Simulation summary

1. substitutional B on a threefold-coordinated Ge site with three Ge neighbors near the GeO2/Ge(001) interface, in the germanium, 0.8 Å away from interface 1: hybrid DFT (HSE06) (remark: one site in one model; not checked against measurements) passivation reaction energy (negative if exothermic) exchanging atoms with α-rhombohedral B and Ge (Fermi level at mid-gap of Ge) 1.06 eV